## gaseous Cu(dmae)2⁺, singlet, cation of: bis(2-dimethylaminoethoxo)copper
ωB97X-D3(BJ) results
distance from the copper centre to a ligand oxygen atom: 1.790 angstrom
distance from the copper centre to a ligand nitrogen atom: 1.929 angstrom
nitrogen–copper–nitrogen angle: 177 °
smallest N–Cu–O bond angle: 89 °
maximum N–Cu–O valence angle: 91 °
oxygen–copper–oxygen angle: 179 °

## transition state of the gas-phase ligand exchange Cu(acac)2 + SiCl4 → Cu(acac)Cl + SiCl3OC(CH3)(CHC(CH3)(O)), doublet path, step 2 of 2; acac: acetylacetonate
ωB97X-D3(BJ) results
length of the Cu–O bond that is cleaved in the reaction: 2.04 angstrom
Mayer bond order of the reaction's scissile Cu–O bond: 0.46
length of the Si–Cl bond that is cleaved in the reaction: 2.67 angstrom
Mayer bond order of the reaction's scissile Si–Cl bond: 0.41
separation of the copper and chlorine atoms between which the reaction forms a bond: 2.24 angstrom
Mayer bond order of the new Cu–Cl bond made by the reaction: 0.75

## reactant complex of the gas-phase protolysis Cu(hfac)(vtms) + CH3OH → Cu(CH3O)(vtms) + Hhfac, singlet; Hhfac: hexafluoroacetylacetone (enol), hfac: hexafluoroacetylacetonate, vtms: vinyltrimethylsilane, SiC5H12
ωB97X-D3(BJ) results
length of the Cu–O bond that is cleaved in the reaction: 1.99 angstrom
Mayer bond order of the reaction's scissile Cu–O bond: 0.73
length of the H–O bond that is cleaved in the reaction: 0.97 angstrom
Mayer bond order of the reaction's scissile H–O bond: 0.95
separation of the copper and oxygen atoms between which the reaction forms a bond: 2.39 angstrom
Mayer bond order of the new Cu–O bond made by the reaction: 0.16